Simulation summary

harmonic transition-state theory on optB88-vdW//rev-vdW-DF2 predicts that the reaction Ru(C2H5)Cp(CO)2* → RuCp(CO)2* + C2H5* on Ru(10-15) precovered with 8.9 CO per nm² (A = 1.69 nm²) (remark: the same calculation in rev-vdW-DF2 missed its lab check on clean surfaces' barriers; the barrier may be far too high, as the path may not begin at the reactant's lowest pose; may be too fast, as any rise to the separated fragments isn't counted) has a log10(k_f/s⁻¹) at 200 °C of 5.2, a log10(k_f/s⁻¹) at 300 °C of 6.8 and a log10(k_f/s⁻¹) at 400 °C of 7.9.
harmonic transition-state theory on optB88-vdW//rev-vdW-DF2 predicts that breakdown of Al(CH3)3Cl already adsorbed on molybdenum (321) into Al(CH3)2Cl* and CH3* (remark: the same calculation in rev-vdW-DF2 missed its lab check on barriers; no saddle, as the path falls straight to the products; further bonds break past the saddle) has a log10(k_f/s⁻¹) at 200 °C of 11.5, a log10(k_f/s⁻¹) at 300 °C of 11.6, a log10(k_f/s⁻¹) at 400 °C of 11.6 and a log₁₀(k_−1/s⁻¹), reverse step, per site with θ = 1 for each reacting adsorbate, T = 300 °C of -0.5.
harmonic transition-state theory on RPBE//rev-vdW-DF2 predicts that the reaction H2O2* → OOH* + H* on Ir(111) precovered with 2.9 CH2CHCH2 per nm² (1.03 nm² cell) has a log10(k_f/s⁻¹) at 200 °C of 3.1, a log10(k_f/s⁻¹) at 300 °C of 4.7 and a log10(k_f/s⁻¹) at 400 °C of 5.7.
harmonic transition-state theory on optB88-vdW//rev-vdW-DF2 gives Ni(CH2CHCH2)2* → Ni(CH2CHCH2)(CH2CHCH)* + H* on Al/Ni-terminated NiAl(110) with 5.3 preadsorbed C2H5 per nm² (A = 0.94 nm²) (remark: the same calculation in rev-vdW-DF2 missed its lab check on clean surfaces' barriers; the layer has a lower arrangement that the search missed; the layer rearranges into a higher form than its reference, and a lower one may exist; may be too fast, as any rise to the separated fragments isn't counted) a log10(k_f/s⁻¹) at 200 °C of -6.1, a log10(k_f/s⁻¹) at 300 °C of -3.0, a log10(k_f/s⁻¹) at 400 °C of -0.9 and a log10(reaction probability per collision from the gas) at 300 °C, site blocking by the layer ignored of -14.9.
harmonic transition-state theory on optB88-vdW//rev-vdW-DF2 predicts that H elimination from cyclo[C(CH3)CH2CH2CHCH]* giving MeCpH* + H* on Rh(100) (MeCpH: 1-methylcyclopentadiene) (remark: the same calculation in rev-vdW-DF2 missed its lab check on barriers) has a log10(k_f/s⁻¹) at 200 °C of 10.3, a log10(k_f/s⁻¹) at 300 °C of 10.7, a log10(k_f/s⁻¹) at 400 °C of 11.0 and a log₁₀(k_−1/s⁻¹), reverse step, per site with θ = 1 for each reacting adsorbate, T = 300 °C of 6.3.
harmonic transition-state theory on r²SCAN+rVV10//rev-vdW-DF2 gives the reaction of adsorbed Al(N(CH3)2)3 with adsorbed CuCl to Al(N(CH3)2)3Cl* + Cu* on η2 phase CuAl(001), Al/Cu-terminated, axes b < c < a (remark: the same calculation in rev-vdW-DF2 missed its lab check on barriers) a log10 of the forward rate constant in site⁻¹ s⁻¹ at 200 °C and unit coverages of -1.3, a log10 of the forward rate constant in site⁻¹ s⁻¹ at 300 °C and unit coverages of 1.0, a log10 of the forward rate constant in site⁻¹ s⁻¹ at 400 °C and unit coverages of 2.6 and a log₁₀(k_−1/s⁻¹), reverse step, per site with θ = 1 for each reacting adsorbate, T = 300 °C of 4.1.
harmonic transition-state theory on RPBE//rev-vdW-DF2 predicts that the surface step acac* → CH3CCHC(CH3)O* + O* on the Al-terminated Ni2Al3(10-11) surface (acac: acetylacetonate) has a log10(k_f/s⁻¹) at 200 °C of 9.3, a log10(k_f/s⁻¹) at 300 °C of 9.9, a log10(k_f/s⁻¹) at 400 °C of 10.3 and a log₁₀(k_−1/s⁻¹), reverse step, per site with θ = 1 for each reacting adsorbate, T = 300 °C of -2.4.
harmonic transition-state theory on RPBE//rev-vdW-DF2 gives the reaction Mo(PF3)6* → Mo(PF3)5* + PF3* on Si-terminated tetragonal MoSi2(112) precovered with 1.8 PF3 per nm² (1.65 nm² cell) (remark: the layer rearranges into a lower form than its reference; counts from the reactant's rearranged layer; may be too fast, as any rise to the separated fragments isn't counted; the reactant is unbound in this method, so this means little) a log10(k_f/s⁻¹) at 200 °C of -3.6, a log10(k_f/s⁻¹) at 300 °C of -0.7 and a log10(k_f/s⁻¹) at 400 °C of 1.4.